Simulation summary

formula  space group  functional  remark  energy of mixing from KCN5O2 and CsCN5O2 in the Cc structure [meV/atom]
C2CsKN10O4  #1  LDA  doubtful: it includes the strain energy of another functional's geometry  4.726